Calculated properties

Calculations on Cu_6 cluster on the clean GaAs(110) surface (lowest-energy structure lying parallel to the surface) with r2SCAN+rVV10 (remark: the flat form isn't level) yield a smallest Cu-Cu separation within the cluster of 2.26 angstrom, a min. distance to a surface arsenic atom of 2.25 angstrom, a total Bader charge of the cluster of 0.11 e, a total Hirshfeld spin moment of the cluster of 0.0 μB and an adhesion energy from a single-point free-cluster reference at the supported geometry (positive if bound) of 8.49 eV. Calculations on Cu4/Ru(0001) (energetically preferred 3D or upright adsorption geometry) with r2SCAN+rVV10 (remark: the program warned about an electronic state) yield a smallest Cu-Cu separation within the cluster of 2.36 angstrom, a min. distance to a surface ruthenium atom of 2.55 angstrom, a total Bader charge of the cluster of 0.15 e, a total Hirshfeld spin moment of the cluster of 0.0 μB and an adhesion energy from a single-point free-cluster reference at the supported geometry (positive if bound) of 8.55 eV. Calculations on a cluster of 2 copper atoms on the (101) face of α-cristobalite SiO2 bearing 4.9 NH2 groups per square nanometer (lowest-energy structure lying parallel to the surface) with r2SCAN+rVV10 (remark: may include a change of the surface itself; the surface is metastable, as it has a lower form) yield a smallest Cu-Cu separation within the cluster of 2.23 angstrom, a min. distance to a surface nitrogen atom of 2.04 angstrom, a total Bader charge of the cluster of -0.07 e, a total Hirshfeld spin moment of the cluster of 0.0 μB and an adhesion energy from a single-point free-cluster reference at the supported geometry (positive if bound) of 1.88 eV. With r2SCAN+rVV10, we obtain for a 4-atom copper cluster supported on hydroxylated α-Al2O3(0001) bearing 15.3 bridging OH per square nanometre (lowest-energy structure lying parallel to the surface) (remark: the flat form isn't level) a smallest Cu-Cu separation within the cluster of 2.29 angstrom, a min. distance to a surface oxygen atom of 2.02 angstrom, a total Bader charge of the cluster of 0.05 e, a total Hirshfeld spin moment of the cluster of 0.0 μB and an adhesion energy from a single-point free-cluster reference at the supported geometry (positive if bound) of 2.58 eV.